{"compound": "Hf₂CS", "space_group": "R3m", "system": "N_{S}, 25% N", "method": "OFR2", "density of states within about 0.4 eV of the Fermi level [states/eV per atom]": 0.216}